DFT results

## SrO3 (Aea2), (100) surface, 8.8 Å film
r2SCAN+D3(BJ) results
computed direct band gap: 2.823 eV

## orthorhombic ZnIn$_{2}$GeN$_{4}$ (No. 42)
PET-MAD-S 1.6 (machine-learned potential) results
volume per atom: 13.4 Å3/atom

## monoclinic Mg$_{2}$Nb$_{2}$O$_{7}$ (No. 12), (010) surface plane, 4.4 Å film
N12-SX results
EA: 2.12 eV

## Ga2SeS, sheet
vdW-DF-cx results
remark: doubtful
hole effective mass m$_{h}$* harmonically averaged over directions: 2.977 m0